splitting of the silicon model compound SiH2(SiH3)-SiH3 at the Si-Si bond by the HF2⁻ anion in water, explicit solvation by 4 further H2O, 1 mol dm⁻³ etchant, by an associative mechanism | LC-ωPBE-D3(BJ)/SMD//B3LYP-D4 (remark: this method missed its lab check) | Gibbs energy barrier at 25 °C (largest rise from the reactants or any minimum reached first) 116.8 kJ/mol | log10 of the Eyring rate per bond in s⁻¹ (25 °C, 1 mol/L of etchant) -7.7
NH3-mediated Si–N bond cleavage in the Si(NH2)3-NH2 cluster model of SiN_x in water, explicit solvation by 3 further H2O, 1 mol dm⁻³ etchant, by an associative mechanism | ωB97M-V/SMD//B3LYP-D4 (remark: this method missed its lab check; ωB97M-V's Si-N barriers are far below those from measured etch rates) | Gibbs energy barrier at 25 °C (largest rise from the reactants or any minimum reached first) 71.8 kJ/mol | log10 of the Eyring rate per bond in s⁻¹ (25 °C, 1 mol/L of etchant) 0.2 | log10 of the second-order Eyring rate constant per bond in L mol⁻¹ s⁻¹ (25 °C, dilute limit) 0.2
the aqueous cleavage of the Si-C bond of SiF3-C(SiH3)3 (a cluster model of SiC or SiCO) by HF2⁻, 3 further explicit waters, etchant at 1 mol/L, associative path | ωB97M-V/SMD//B3LYP-D4 (remark: this method missed its lab check; rough, as its top isn't a saddle) | Gibbs energy barrier at 25 °C (largest rise from the reactants or any minimum reached first) 81.9 kJ/mol | log10 of the Eyring rate per bond in s⁻¹ (25 °C, 1 mol/L of etchant) -1.6 | log10 of the second-order Eyring rate constant per bond in L mol⁻¹ s⁻¹ (25 °C, dilute limit) -0.8
solution-phase Si–Br scission by HF (halogen-etched silicon model cluster Si(SiH3)3–Br, water as solvent), explicit solvation by 6 further H2O, 1 mol dm⁻³ etchant, by an associative mechanism | r2SCAN-D4/SMD//B3LYP-D4 (remark: this method missed its lab check; rough, as its top isn't a saddle) | Gibbs energy barrier at 25 °C (largest rise from the reactants or any minimum reached first) 32.0 kJ/mol | log10 of the Eyring rate per bond in s⁻¹ (25 °C, 1 mol/L of etchant) 7.2
aqueous cleavage of the Sn-O bond of Sn(CH3)(OH)2-OSn(OH)2CH3 (a cluster model of a tin-oxo resist) by H2O2 (keeping its O-O bond), 3 additional explicit H₂O, etchant at 1 mol L⁻¹, path starting with binding of the new group at the metal center | r2SCAN-D4/SMD//B3LYP-D4 (remark: this method missed its lab check; the metal has fewer neighbors than in many solids, so may react far more easily than its film; the metal may hold too few waters; ωB97M-V's barriers on metals are below measured ones; forms with a further bridge, which can be much lower, were left out) | Gibbs energy barrier at 25 °C (largest rise from the reactants or any minimum reached first) 17.5 kJ/mol | log10 of the Eyring rate per bond in s⁻¹ (25 °C, 1 mol/L of etchant) 9.7
aqueous-phase hydrolysis of the Si-Ge linkage by water in the SiH2(GeH3)-GeH3 cluster representing SiGe, no additional explicit waters, 1 M etchant, direct pathway without adduct formation | DLPNO-CCSD(T)/CBS//B3LYP-D4 plus ωB97M-V/SMD solvation (remark: this method missed its lab check; ωB97M-V's barriers for Ge and SiGe are far above those from measured etch rates) | Gibbs energy barrier at 25 °C (largest rise from the reactants or any minimum reached first) 171.9 kJ/mol | log10 of the Eyring rate per bond in s⁻¹ (25 °C, in pure water) -17.3
breaking of the Si-N bond by H2PO4⁻(aq) in SiN_x modeled as the cluster Si(NH2)2(OH)-N(SiH3)2, explicit solvation by 3 further H2O, 1 mol dm⁻³ etchant, by an associative mechanism | LC-ωPBE-D3(BJ)/SMD//B3LYP-D4 (remark: this method missed its lab check; ωB97M-V's Si-N barriers are far below those from measured etch rates) | Gibbs energy barrier at 25 °C (largest rise from the reactants or any minimum reached first) 29.7 kJ/mol | log10 of the Eyring rate per bond in s⁻¹ (25 °C, 1 mol/L of etchant) 7.6
the aqueous cleavage of the Ge-O bond of Ge(OH)3-OGe(OH)3 (a cluster model of GeO2) by acid hydrolysis with H3O⁺, 2 further explicit waters, etchant at 1 mol/L, an alternative to the lowest path found, associative path | r2SCAN-D4/SMD//B3LYP-D4 (remark: this method missed its lab check; probably too high, as the hydronium must stay beside the bond) | Gibbs energy barrier at 25 °C (largest rise from the reactants or any minimum reached first) 49.8 kJ/mol
aqueous cleavage of the Si-O bond of Si(OH)2-O in the ring Si(OH)2O(SiH2O)2 (a cluster model of strained SiO2) by OH⁻ with N(CH3)4⁺, microsolvated by 3 additional H2O, c(preassociated etchant) = 1 mol/L, associative path | ωB97M-V/SMD//B3LYP-D4 (remark: this method missed its lab check) | Gibbs energy barrier at 25 °C (largest rise from the reactants or any minimum reached first) 55.9 kJ/mol | log10 of the Eyring rate per bond in s⁻¹ (25 °C, 1 mol/L of preassociated etchant) 3.0
Si–O bond cleavage in SiF3-OSi(OH)3 (a cluster model of SiO2) by H3PO4 in aqueous solution, plus 6 explicit H2O, etchant conc. 1 M, proceeding associatively on a path other than the lowest found | ωB97M-V/C-PCM//B3LYP-D4 (remark: this method missed its lab check) | Gibbs energy barrier at 25 °C (largest rise from the reactants or any minimum reached first) 61.8 kJ/mol
Si–H bond breaking in the silicon cluster model SiH2(SiH3)–H by the OH⁻ anion and N(CH3)4⁺ cation in aqueous solution, microsolvated by 3 additional H2O, c(preassociated etchant) = 1 mol/L, associative path | LC-ωPBE-D3(BJ)/SMD//B3LYP-D4 (remark: this method missed its lab check) | Gibbs energy barrier at 25 °C (largest rise from the reactants or any minimum reached first) 65.3 kJ/mol | log10 of the Eyring rate per bond in s⁻¹ (25 °C, 1 mol/L of preassociated etchant) 1.4
aq. ClO⁻ oxidation of SiH2(OH)-GeH3 (Si-Ge bond, cluster model for SiGe), microsolvated by 3 additional H2O, etchant at 1 M, multistep oxidative route, not the lowest identified | LC-ωPBE-D3(BJ)/SMD//B3LYP-D4 (remark: this method missed its lab check; only the oxidant's O transfer was searched, and its Cl transfer may be much faster; ωB97M-V's barriers for Ge and SiGe are far above those from measured etch rates) | Gibbs energy barrier at 25 °C (largest rise from the reactants or any minimum reached first) 63.8 kJ/mol
the aqueous cleavage of the Si-O bond of SiF-O at a corner of the prism Si6O9, on the edge between its two triangles, whose other corners bear H (a cluster model of SiO2) by acid hydrolysis with H3O⁺, 3 further explicit waters, etchant at 1 mol/L, associative path | ωB97M-V/SMD//B3LYP-D4 (remark: this method missed its lab check; a structure keeps a stray imaginary mode; probably too high, as the hydronium must stay beside the bond) | Gibbs energy barrier at 25 °C (largest rise from the reactants or any minimum reached first) 101.9 kJ/mol | log10 of the Eyring rate per bond in s⁻¹ (25 °C, 1 mol/L of etchant) -5.1 | log10 of the second-order Eyring rate constant per bond in L mol⁻¹ s⁻¹ (25 °C, dilute limit) -5.1
Si–Ge bond cleavage in SiH2(GeH3)-GeH3 (a cluster model of SiGe) by F⁻ in aqueous solution, explicit solvation by 2 further H2O, 1 mol dm⁻³ etchant, by an associative mechanism | r2SCAN-D4/SMD//B3LYP-D4 (remark: this method missed its lab check; ωB97M-V's barriers for Ge and SiGe are far above those from measured etch rates) | Gibbs energy barrier at 25 °C (largest rise from the reactants or any minimum reached first) 60.3 kJ/mol | log10 of the Eyring rate per bond in s⁻¹ (25 °C, 1 mol/L of etchant) 2.2
breaking of the Si-N bond by HF2⁻(aq) in SiN_x modeled as the cluster Si(NH2)2F-NHSiH3, plus 6 explicit H2O, etchant conc. 1 M, proceeding associatively on a path other than the lowest found | ωB97M-V/SMD//B3LYP-D4 (remark: this method missed its lab check; ωB97M-V's Si-N barriers are far below those from measured etch rates) | Gibbs energy barrier at 25 °C (largest rise from the reactants or any minimum reached first) 68.2 kJ/mol
aqueous cleavage of the B-O bond of BF2-OSi(OH)3 (a cluster model of borosilicate glass) by F⁻ with NH4⁺, microsolvated by 3 additional H2O, c(preassociated etchant) = 1 mol/L, associative path | ωB97M-V/SMD//B3LYP-D4 (remark: this method missed its lab check) | Gibbs energy barrier at 25 °C (largest rise from the reactants or any minimum reached first, even off the path) 107.4 kJ/mol | log10 of the Eyring rate per bond in s⁻¹ (25 °C, 1 mol/L of preassociated etchant) -6.0
Sc-O bond breaking by acid hydrolysis (H3O⁺, aqueous) in the Sc(OH)F(H2O)-OSc(OH)2(H2O) cluster model of Sc2O3, 1 M etchant, +3 explicit H2O, hydrolytic cleavage | LC-ωPBE-D3(BJ)/SMD//B3LYP-D4 (remark: this method missed its lab check; the metal has fewer neighbors than in many solids, so may react far more easily than its film; the metal may hold too few waters; ωB97M-V's barriers on metals are below measured ones; forms with a further bridge, which can be much lower, were left out) | Gibbs energy barrier at 25 °C (largest rise from the reactants or any minimum reached first) 43.2 kJ/mol | log10 of the Eyring rate per bond in s⁻¹ (25 °C, 1 mol/L of etchant) 5.2
the aqueous cleavage of the Si-H bond of SiH2(SiH3)-H (a cluster model of silicon) by NH2O⁻, 3 further explicit waters, etchant at 1 mol/L, associative path | ωB97M-V/SMD//B3LYP-D4 (remark: this method missed its lab check) | Gibbs energy barrier at 25 °C (largest rise from the reactants or any minimum reached first) 67.2 kJ/mol | log10 of the Eyring rate per bond in s⁻¹ (25 °C, 1 mol/L of etchant) 1.0 | log10 of the second-order Eyring rate constant per bond in L mol⁻¹ s⁻¹ (25 °C, dilute limit) 1.0
Si-N bond-breaking reaction in wet etching of silicon nitride by aqueous H3PO4 plus H3O⁺ (cluster model Si(NH2)2(OH)-N(SiH3)2), microsolvated by 3 additional H2O, c(preassociated etchant) = 1 mol/L, associative path | ωB97M-V/SMD//B3LYP-D4 (remark: this method missed its lab check; probably overstates the barrier, as another protonated group would leave first; ωB97M-V's Si-N barriers are far below those from measured etch rates) | Gibbs energy barrier at 25 °C (largest rise from the reactants or any minimum reached first) 38.8 kJ/mol | log10 of the Eyring rate per bond in s⁻¹ (25 °C, 1 mol/L of preassociated etchant) 6.0
aqueous PAA/HF oxidation of the edge SiH(OH)-Si bond on an H-terminated Si10 cage representing Si(100), nonconcerted oxidation, 3 additional explicit H₂O, 1 M preformed etchant complex | ωB97M-V/SMD//B3LYP-D4 (remark: this method missed its lab check) | Gibbs energy barrier at 25 °C (largest rise from the reactants or any minimum reached first) 72.4 kJ/mol | log10 of the Eyring rate per bond in s⁻¹ (25 °C, 1 mol/L of preassociated etchant) 0.1
the aqueous cleavage of the Si-O bond of Si-OH at a bridgehead of the cage Si(OSiH2O)3SiH (a cluster model of SiO2) by water (helped by H3PO4), 3 further explicit waters, etchant at 1 mol/L, associative path | r2SCAN-D4/SMD//B3LYP-D4 (remark: this method missed its lab check) | Gibbs energy barrier at 25 °C (largest rise from the reactants or any minimum reached first) 65.2 kJ/mol | log10 of the Eyring rate per bond in s⁻¹ (25 °C, 1 mol/L of etchant) 1.4
aqueous Si-Ge scission with the HF/H3O⁺ pair as the etchant (SiH(GeH3)2-GeH3 cluster for SiGe), 3 additional explicit water molecules, 1 M preassociated etchant, direct pathway without adduct formation | r2SCAN-D4/SMD//B3LYP-D4 (remark: this method missed its lab check; a lower path may exist; ωB97M-V's barriers for Ge and SiGe are far above those from measured etch rates) | Gibbs energy barrier at 25 °C (largest rise from the reactants or any minimum reached first) 138.6 kJ/mol | log10 of the Eyring rate per bond in s⁻¹ (25 °C, 1 mol/L of preassociated etchant) -11.5
aluminum silicate model compound Si(OH)3-OAl(OH)2(H2O) undergoing Si–O rupture through acidic hydrolysis with H3O⁺ in aqueous medium, explicit solvation by 3 further H2O, 1 mol dm⁻³ etchant, by an associative mechanism | PBE0-D3(BJ)/SMD//B3LYP-D4 (remark: this method missed its lab check; the metal has fewer neighbors than in many solids, so may react far more easily than its film; the metal may hold too few waters; forms with a further bridge, which can be much lower, were left out) | Gibbs energy barrier at 25 °C (largest rise from the reactants or any minimum reached first) 70.6 kJ/mol | log10 of the Eyring rate per bond in s⁻¹ (25 °C, 1 mol/L of etchant) 0.4
aqueous ClO⁻ oxidation of the corner Si(OH)-Si bond on an H-terminated Si10 cage representing Si(111), microsolvated by 3 additional H2O, etchant at 1 M, multistep oxidative route, not the lowest identified | r2SCAN-D4/SMD//B3LYP-D4 (remark: this method missed its lab check; only the oxidant's O transfer was searched, and its Cl transfer may be much faster) | Gibbs energy barrier at 25 °C (largest rise from the reactants or any minimum reached first) 39.5 kJ/mol
Sn–O bond cleavage in Sn(OH)3-OSn(OH)3 (a cluster model of SnO2) by H3PO4 in aqueous solution, no further explicit waters, etchant at 1 mol/L, an alternative to the lowest path found, a path on which the metal first binds the new group | ωB97M-V/SMD//B3LYP-D4 (remark: this method missed its lab check; the metal has fewer neighbors than in many solids, so may react far more easily than its film; the metal may hold too few waters; ωB97M-V's barriers on metals are below measured ones; forms with a further bridge, which can be much lower, were left out) | Gibbs energy barrier at 25 °C (largest rise from the reactants or any minimum reached first) 44.5 kJ/mol
the aqueous cleavage of the Ge-Si bond of Ge(SiH3)3-SiH3 (a cluster model of SiGe) by HF2⁻ with NH4⁺, 3 further explicit waters, etchant at 1 mol/L, its parts already together, direct path with no adduct | r2SCAN-D4/SMD//B3LYP-D4 (remark: this method missed its lab check; ωB97M-V's barriers for Ge and SiGe are far above those from measured etch rates) | Gibbs energy barrier at 25 °C (largest rise from the reactants or any minimum reached first) 182.4 kJ/mol | log10 of the Eyring rate per bond in s⁻¹ (25 °C, 1 mol/L of preassociated etchant) -19.2
reaction in water in which H2O2 oxidizes the Si–H bond of Si(SiH3)3–H (a molecular model of silicon), microsolvated by 3 additional H2O, etchant at 1 M, multistep oxidative route, not the lowest identified | LC-ωPBE-D3(BJ)/SMD//B3LYP-D4 (remark: this method missed its lab check) | Gibbs energy barrier at 25 °C (largest rise from the reactants or any minimum reached first) 173.3 kJ/mol
the aqueous cleavage of the Si-Si bond of Si(SiH3)F2-SiH3 (a cluster model of silicon) by HF2⁻, 2 further explicit waters, etchant at 1 mol/L, associative path | ωB97M-V/C-PCM//B3LYP-D4 (remark: this method missed its lab check) | Gibbs energy barrier at 25 °C (largest rise from the reactants or any minimum reached first) 60.4 kJ/mol | log10 of the Eyring rate per bond in s⁻¹ (25 °C, 1 mol/L of etchant) 2.2
breaking of the Si-N bond by OH⁻(aq) in SiN_x modeled as the cluster SiF3-N(SiH3)2, no further explicit waters, etchant at 1 mol/L, associative path | PBE0-D3(BJ)/SMD//B3LYP-D4 (remark: this method missed its lab check; with so few waters the barrier may be far off; ωB97M-V's Si-N barriers are far below those from measured etch rates) | Gibbs energy barrier at 25 °C (largest rise from the reactants or any minimum reached first) 91.6 kJ/mol | log10 of the Eyring rate per bond in s⁻¹ (25 °C, 1 mol/L of etchant) -3.2
Ga–As bond cleavage in Ga(OH)2(H2O)-AsH2 (a cluster model of GaAs) by HCl in aqueous solution, 3 additional explicit water molecules, 1 M preassociated etchant, incoming ligand binds to the metal first | DLPNO-CCSD(T)/CBS//B3LYP-D4 plus ωB97M-V/SMD solvation (remark: this method missed its lab check; the metal has fewer neighbors than in many solids, so may react far more easily than its film; the metal may hold too few waters; ωB97M-V's barriers on metals are below measured ones) | Gibbs energy barrier at 25 °C (largest rise from the reactants or any minimum reached first) 87.1 kJ/mol | log10 of the Eyring rate per bond in s⁻¹ (25 °C, 1 mol/L of preassociated etchant) -2.5
Si-C bond scission of SiF3-CH2OH by water in aqueous solution (cluster model of an as-made or plasma-exposed low-k film), +3 explicit H2O, pure H2O, associative, not the lowest path found | ωB97M-V/C-PCM//B3LYP-D4 (remark: this method missed its lab check) | Gibbs energy barrier at 25 °C (largest rise from the reactants or any minimum reached first) 144.6 kJ/mol
acid hydrolysis of the Ge–O bond in Ge(OH)3-OSiH3 (a cluster model of SiGe oxide) with aqueous H3O⁺, explicit solvation by 2 further H2O, 1 mol dm⁻³ etchant, by an associative mechanism | ωB97M-V/C-PCM//B3LYP-D4 (remark: this method missed its lab check; probably too high, as the hydronium must stay beside the bond) | Gibbs energy barrier at 25 °C (largest rise from the reactants or any minimum reached first) 51.1 kJ/mol | log10 of the Eyring rate per bond in s⁻¹ (25 °C, 1 mol/L of etchant) 3.8